[r2SCAN meta-GGA] BaLa2O4 [Cmcm]: hole mass (along c) = 0.75 m_e, hole mass (along b) = 11 m_e, hole mass (along a) = 12 m_e